First-principles data

PBE0 predicts that a strontium–hydrogen defect pair (Sr_{La}–H_{i}) in rhombohedral lanthanum aluminate [R-3c, #167] has a transition level above valence band (+1/0) of 0.46 eV and a transition level above valence band (0/-2) of 4.88 eV.